hafnium zirconium oxide HfZrO4 [Pc, No. 7], W atom occupying a Hf lattice site, polar orthorhombic phase, Hf and Zr in alternate (001) planes, charge +1, spin 1/2, about C1 symmetry, nucleus: Zr with 7 O at 2.03 to 2.28 Å, 3.49 Å from the atom with the most spin / PBEsol on HSE06 geometries (remark: hardly checked against measurements for such a metal; the isotropic part is numerically unsure by about 3 MHz; the isotropic part lacks core polarization) / isotropic component of the ⁹¹Zr hyperfine tensor -9.80 MHz
corundum (Al2O3), Si–Zr defect pair (Si_Al–Zr_Al), charge +1, spin 1/2, about C1 symmetry, nucleus: Zr with 6 O at 1.99 to 2.19 Å, part of the defect and with the most spin / PBEsol on HSE06 geometries (remark: hardly checked against measurements for such a metal; this charge is never the stable one; much of the isotropic part may be the PAW potential's error; the isotropic part is numerically unsure by about 3 MHz; the orbital term is left out, and may be large; the isotropic part lacks core polarization) / isotropic component of the ⁹¹Zr hyperfine tensor 100 MHz
ZrSiO4 [I41/amd], Al on Si's site next to a vacancy of O, charge 0, spin 1/2, about Cs symmetry, nucleus: Zr with 7 O at 2.09 to 2.23 Å, 3.07 Å from the atom with the most spin / PBEsol on HSE06 geometries (remark: the isotropic part is numerically unsure by about 3 MHz; the isotropic part lacks core polarization) / isotropic component of the ⁹¹Zr hyperfine tensor -4.48 MHz
alpha-quartz SiO2, P–Zr defect pair (P_Si–Zr_Si), charge 0, spin 1/2, about C1 symmetry, nucleus: Zr with 5 O at 1.92 to 2.76 Å, part of the defect, 3.15 Å from the atom with the most spin / PBEsol on HSE06 geometries (remark: this charge is never the stable one; the isotropic part is numerically unsure by about 3 MHz; the isotropic part lacks core polarization) / isotropic component of the ⁹¹Zr hyperfine tensor -4.13 MHz
monoclinic ZrO2, C–Ge defect pair (C_O–Ge_Zr), charge -1, spin 1/2, on the O site with 4 Zr at a mean 2.21 Å, about C1 symmetry, nucleus: Zr with 6 O at 2.05 to 2.30 Å and 1 C at 2.37 Å, 2.37 Å from the atom with the most spin / PBEsol on HSE06 geometries (remark: this charge is never the stable one; the isotropic part is numerically unsure by about 3 MHz; the isotropic part lacks core polarization) / isotropic component of the ⁹¹Zr hyperfine tensor -54.7 MHz
β-Ga2O3, Zn–Zr defect pair (Zn_Ga–Zr_Ga), charge +1, spin 1/2, on the Ga site with 4 O at a mean 1.84 Å and the Ga site with 6 O at a mean 2.00 Å, about C1 symmetry, nucleus: Zr with 6 O at 1.97 to 2.21 Å, part of the defect, 4.67 Å from the atom with the most spin / HSE06 (remark: the isotropic part is numerically unsure by about 3 MHz; the isotropic part lacks core polarization) / isotropic component of the ⁹¹Zr hyperfine tensor 0.03 MHz